Simulation summary

tantalum niobium oxide TaNbO₅ (space group No. 1), vanadium at the tantalum position (site 3 of 3), 1 in 6 by GGA-PBE (remark: doubtful: it includes the strain energy of another functional's geometry) -> substitution energy E_sub 1.85 eV
CuAl2-type CrSb₂, (101)-oriented surface, 10.8 Å film by CHGNet 0.3.0 (machine-learned potential) -> E_surf 0.16 J m-2
Al2Ga2P3As (space group Amm2) by r²SCAN -> G_Hill 51.43 GPa, isotropic Young's modulus in the Voigt–Reuss–Hill (VRH) scheme 128.7 GPa, Poisson's ratio (Voigt–Reuss–Hill average) 0.252, empirically predicted hardness H_V 7.765 GPa, polycrystalline P-wave velocity 6.609 km/s, S-wave velocity of the polycrystalline material 3.808 km/s
Co, slab cut parallel to the (111) plane, about 8 Å thick by GGA-PBE -> DOS near E_F (about ±0.2 eV) 0.811 states/eV per atom, spin polarization P close to the Fermi level -62.36 %, maximum spin magnetic moment on a single atom 1.773 Bohr magnetons
Sb2S3 (space group R-3m), sheet, 1 layer by LDA -> electron band mass 0.15 m_e
HfSSe (space group No. 8) by PBE+D3(BJ) -> m_h* (harmonic average over directions) 0.368 m_e
sodium lithium nickel oxide Na₂LiNi₃O₆ (space group No. 2), (001)-oriented surface, 18.6 Å film by GGA-PBEsol -> ⟨d_NN⟩ 1.956 Å, film thickness t from the outermost nuclear positions 16.94 Å, closest atom–atom distance 1.854 Å
indium gallium aluminum nitride InGa₃Al₂N₆ (space group No. 115), zinc at the indium position, 1 in 4 by GGA-PBEsol (remark: doubtful) -> net μ_spin per cell 0.336 Bohr magnetons, maximum spin magnetic moment on a single atom 0.063 Bohr magnetons
CGeSn₂ (space group No. 160), phosphorus at the germanium position, 14.3% P by r²SCAN -> DOS near E_F (about ±0.4 eV) 0.173 states/eV per atom
Ta3WN4 (space group P-6m2), O substituting for N (next to 3 Ta and 3 W), 25% O by GGA-PBE (remark: doubtful: the result may have an error that comes from the set-up or the analysis) -> mean dopant-site bond length (CN = 6) 2.475 Å
rock salt SSr (space group No. 225) by HSE -> calculated largest spacing between adjacent energy levels near the Fermi level 3.477 eV, calculated energy separation between the highest filled and lowest empty states 3.477 eV; vs observed: band gap 4.1 eV (298 K)
tin lead sulfide Sn₃PbS₄ (space group No. 221) by LDA -> formation enthalpy -0.50 eV atom⁻¹
Nb2CN (space group Imma) by SCAN -> DOS near E_F (about ±0.4 eV) 0.349 states/eV per atom
cesium nickel chloride CsNiCl₃ (space group No. 194) by GGA-PBE -> formation enthalpy -1.26 eV atom⁻¹
YSc2In2N5 (space group C2/m), (110) surface, 9.4 Å film by rVV10 -> conduction band minimum below the vacuum level 3.65 eV
thallium tungsten chloride Tl₂WCl₆ (space group No. 225), neutral antisite tungsten on the thallium sublattice, 36-atom cell, from the pure elements by PET-OMat-S (machine-learned potential) -> E_form 8.13 eV
tin zinc oxide Sn₃ZnO₄ (space group No. 25), fluorine at the oxygen position (next to 2 Zn), 1 in 16 by LDA (remark: doubtful: it includes the strain energy of another functional's geometry) -> substitution energy E_sub -0.15 eV
magnesium zirconium oxide MgZr₂O₅ (space group No. 63), (001)-oriented surface, 10.4 Å film by GGA-PBEsol -> IP 5.41 eV
rhodium silicide RhSi (space group No. 14) by GGA-PBE -> formation enthalpy -0.80 eV atom⁻¹; vs observed: RhSi (P213): formation enthalpy -122.17 kJ/mol
Al₄AsPSb₂ (space group No. 25) by GGA-PBEsol -> average volume per atom 25.3 Å^3/atom
intermetallic TiNbAl₆ (space group No. 12), (010)-oriented surface, 7.7 Å film by PET-OMAD-S (machine-learned potential) -> E_surf 1.96 J m-2
rutile HfO₂ (space group No. 136), (100)-oriented surface, 12.1 Å film by GGA-PBEsol (remark: doubtful: it includes the strain energy of another functional's geometry) -> E_surf 1.39 J m-2
intermetallic Au₄Ag, slab cut parallel to the (001) plane, about 7 Å thick ({110} on the underlying cubic axes), with Pt for the outermost Au by GGA-PBEsol -> DOS near E_F (about ±0.2 eV) 0.689 states/eV per atom
GeN₈Si₄Zr (space group No. 6) by GGA-PBEsol -> electron band mass 0.72 m_e